Calculated properties

[AMSET without the carriers' screening of phonons (r2SCAN's bands fitted to HSE06's, without spin-orbit coupling)] CdI2-type silicon disulfide, temperature: 300, bands: hse06, carriers: holes, doping: 19: AMSET-predicted Seebeck coefficient α at nh = 10¹⁹ cm⁻³ and T = 300 K = 460 μV K⁻¹, p-type PF_max (AMSET, 300 K) = 40.8 μW/(cm K²), AMSET best-axis power factor S²σ at optimal hole doping at 300 K = 47.1 μW/(cm K²), thermoelectric power factor (PF) anisotropy ratio, best/worst axis, with hole doping optimized for the best axis (AMSET, T = 300 K) = 1.7, maximum p-type thermoelectric figure of merit at 300 K (assumed κL) = 0.83